Calculated properties

1. IrTi<sub>6</sub>Sb (#200): DFT (PBEsol) formation energy from the elements -0.51 eV per atom